Simulation summary

Q: What does DFT (LDA) give for a parallel bilayer van der Waals heterostructure of MgCl$_2$ on PtS$_2$ undergoing interlayer sliding from AbC AbC to AbC BcA (stacking sequence read from the bottom up, capital letters denote anions, lattice-matched by strain) (remark: not checked against measurements)?
A: The peak interlayer shear stress (out of AbC AbC stacking) is 302 MPa.

Q: What does r²SCAN+rVV10 give for a bilayer of GaSe-type GaInS2 (S-In-Ga-S from the bottom) on GaSe-type GaInS2 (S-Ga-In-S from the bottom) sliding from AbbA BaaB to AbbA CbbC stacking (anion positions in capital letters, lowest atomic plane first) (remark: not checked against measurements; the shear stress is rough)?
A: The peak interlayer shear stress (out of AbbA BaaB stacking) is 311 MPa.

Q: What does r²SCAN+rVV10 give for a bilayer of GaSe-type GaInTe2 (Te-Ga-In-Te from the bottom) on GaSe-type GaInTe2 (Te-In-Ga-Te from the bottom) sliding from AbbA BaaB to AbbA CbbC stacking (anion positions in capital letters, lowest atomic plane first) (remark: not checked against measurements; the shear stress is rough)?
A: The peak interlayer shear stress (out of AbbA CbbC stacking) is 332 MPa.